First-principles data

Crystal	Case	Method	Remark	Computed band gap (counting any defect levels) [eV]
non-polar orthorhombic HfO2 (space group Pbcn) co-doped with 6.25 cat.% Sc and 6.25 cat.% V	no applied stress, one SQS realization with cell contents Hf28Sc2V2O64	HSE06 on r2SCAN+rVV10 geometries	not checked against measurements	3.62